DFT results

Crystal; Symmetry; Case; Method; Remark; Net spin moment of the cell [μB]; Largest spin moment on one atom [μB]
Zn₄SSeTe₂; Pmm2; neutral Te_Zn (next to 2 Se and 2 Te), cell size N_atoms = 32; DFT-PBEsol; doubtful: the moment doesn't fit the electron count, so bands are partly filled on this k-mesh; 1.86; 0.533